monoclinic NaP₃O₈ (No. 12) by r2SCAN -> ΔHf -2.25 eV/atom
Ta5Ru (Cmmm), +3% shear strain between [010] and [100] by rVV10 -> average DOS within approximately ±0.2 eV of the Fermi level 0.806 states/eV per atom, strain energy per atom 3.597 meV atom⁻¹, shear stress σs 2.280 GPa
orthorhombic Sr₂NiAuAl₄ (No. 38), -3% (001) biaxial strain by PBEsol+DMFT -> calculated electronic band gap 0.00 eV
tetragonal MgPdAu₆ (No. 139), -0.8% (001) biaxial strain by EAM (force field) -> strain energy per atom 0.555 meV atom⁻¹, average in-plane stress (tensile positive) -0.672 GPa
trigonal NbMo₂CrN₄ (No. 156), lattice parameters set to HfMo₂CrN₄ values by r2SCAN -> calculated electronic band gap 0.00 eV
cubic TiRhCoGa (No. 216) by PET-OMat-S (machine-learned potential) -> ΔHf -0.66 eV/atom
cubic In₂WBr₆ (No. 225) by SCAN -> calculated electronic band gap 0.00 eV
trigonal Sr₆Pt₂Au (No. 162), +2.4% (0001) biaxial strain by MS-PBEl (remark: doubtful: the k-mesh, or the interpolation on it, may be too coarse) -> average DOS within approximately ±0.2 eV of the Fermi level 0.560 states/eV per atom
In3Al3P2As4 (P3m1) by r2SCAN -> calculated electronic band gap 1.06 eV
cubic CoAl₇ (No. 225) by r2SCAN -> atomic volume 14.6 Å3/atom
hexagonal Co₇Ag (No. 187) by r2SCAN -> average DOS within approximately ±0.2 eV of the Fermi level 0.757 states/eV per atom, near-EF spin polarization -68.46 %, highest spin magnetic moment among all atomic sites 1.851 Bohr magnetons
monoclinic Cd₃Zn₃S₄Se₂ (No. 12), lattice parameters set to Cd₃Sn₃S₄Se₂ values by LAK -> calculated electronic band gap 0.98 eV